With r2SCAN+rVV10, we obtain for the C49 HfGe2(001)/hexagonal BaAgP(10-12) interface (remark: this method failed a lab check: work of separation) a work of separation of 1.21 J/m². Calculations on hexagonal MoSe2(0001) on cubic CsAu(110) with r2SCAN+rVV10 with HSE06 band edges yield a valence offset (film less substrate) of -1.05 eV and a conduction offset (film less substrate) of -0.716 eV. Calculations on the rhombohedral Ba2NF(0001)/cubic PbF2(111) interface with r2SCAN+rVV10 yield a work of separation of 0.717 J/m², a shortest distance across of 2.34 Å and an interface dipole of -0.483 eV. With r2SCAN+rVV10, we obtain for the orthorhombic La3TaO7(100)/orthorhombic Ag2O3(010) interface a work of separation of 1.92 J/m², a shortest distance across of 2.01 Å and an interface dipole of -3.27 eV. Calculations on the tetragonal AgAuF4(100)/cubic Si(100) interface with r2SCAN+rVV10 yield a work of separation of 3.66 J/m², a shortest distance across of 1.60 Å and an interface dipole of 1.58 eV. With r2SCAN+rVV10 with HSE06 band edges, we obtain for rhombohedral GeTe(11-20) covered by monoclinic Pt6Si5(001) (remark: this method failed a lab check: a barrier's change between two metals on one substrate) an electron barrier of 0.738 eV. With r2SCAN+rVV10, we obtain for the tetragonal ThOSe(001)/hexagonal MoSe2(0001) interface, lattice match 2 a work of separation of 0.298 J/m², a shortest distance across of 3.63 Å and an interface dipole of 0.0752 eV. With r2SCAN+rVV10, we obtain for the cubic YP(100)/hexagonal Mg(0001) interface a work of separation of 0.959 J/m², a shortest distance across of 2.59 Å and a contact potential of 0.142 eV. Calculations on B20 nickel monosilicide with r2SCAN meta-GGA yield a net moment of 0.00 μB per atom. With r2SCAN+rVV10, we obtain for monoclinic sodium trihydrogen selenite (P2_1/c, No. 14) a work of adhesion to Ag(001) by r2SCAN+rVV10 of 0.35 J/m², an energy of the interface with Ag(001) by r2SCAN+rVV10 of 1.23 J/m² and a wetting ratio with Ag(001) by r2SCAN+rVV10 of 0.14. With r2SCAN+rVV10 with HSE06 band edges, we obtain for orthorhombic Bi2GeO5(110) covered by cubic ScAs(100), lattice match 2 (remark: this method failed a lab check: a barrier's change between two metals on one substrate) an electron barrier of 0.426 eV and a hole barrier of 3.11 eV. With r2SCAN+rVV10 with HSE06 band edges, we obtain for rhombohedral LiNbO3(11-20) covered by fcc Cu(111) (remark: this method failed a lab check: a barrier's change between two metals on one substrate) an electron barrier of 0.897 eV and a hole barrier of 4.14 eV. Calculations on α-magnesium orthosilicate with an estimate of the branch point (r2SCAN) yield a height of the branch point above the valence-band top of 4.16 eV. With r2SCAN+rVV10, we obtain for the orthorhombic perovskite YScO3(110)/rhombohedral GeSb2Te4(0001) interface a work of separation of 0.354 J/m², a shortest distance across of 3.09 Å and an interface dipole of -0.296 eV. Calculations on Pm-3m MgAu(111) on P4/nmm PrSF(001) with r2SCAN+rVV10 with HSE06 band edges (remark: this method failed a lab check: a barrier's change between two metals on one substrate; 4f levels left out) yield an electron barrier of -0.317 eV and a hole barrier of 2.39 eV. With r2SCAN+rVV10, we obtain for the ZrSSe/MoxW1−xTe2 (x = 0.75) vdW heterojunction (remark: unreliable, as it has next to no gap) a binding energy of 15.8 meV/Å², a spacing of 3.65 Å and an interface dipole of 0.225 eV. With r2SCAN+rVV10 with HSE06 band edges, we obtain for P212121 Ag2GeO3(010) on P42/mnm TiO2(101) a valence offset (film less substrate) of 0.245 eV and a conduction offset (film less substrate) of -1.89 eV. With r2SCAN+rVV10 with HSE06 band edges, we obtain for tetragonal Bi2O2Se(103) covered by cubic TaIr3(110) (remark: this method failed a lab check: a barrier's change between two metals on one substrate) an electron barrier of -0.193 eV and a hole barrier of 1.14 eV. Calculations on the hexagonal MoTe2(0001)/zircon GdVO4(100) interface with r2SCAN+rVV10 yield a work of separation of 0.391 J/m², a shortest distance across of 3.10 Å and an interface dipole of -0.129 eV. Calculations on orthorhombic RuP2(010) on t-ZrO2(100), lattice match 2 with r2SCAN+rVV10 with HSE06 band edges yield a valence offset (film less substrate) of 3.23 eV and a conduction offset (film less substrate) of -1.42 eV. Calculations on cubic GaAs(110) on rhombohedral CuGaO2(01-12) with r2SCAN+rVV10 with HSE06 band edges yield a valence offset (film less substrate) of 0.858 eV and a conduction offset (film less substrate) of -0.277 eV. Calculations on the cubic TiW(100) [bcc (100)]/cubic Fe(100) interface with r2SCAN+rVV10 yield a work of separation of 3.77 J/m², a shortest distance across of 2.27 Å and a contact potential of -0.0318 eV. Calculations on R32 Ni3Se2(10-11) on I4mm Pb2ZrTiO6(110) [perovskite (100)] with r2SCAN+rVV10 (remark: this method failed a lab check: work of separation) yield a work of separation of 0.765 J/m². With a dielectric-dependent hybrid + SOC, we obtain for the KTaxSb1−xO3 (x = 0.75)/KNbO3 interface, coherently strained to (001)-oriented CaZrO3 a hole barrier from the first layer into the second of -0.342 eV, a computed first layer's gap of 4.07 eV and a computed second layer's gap of 2.87 eV.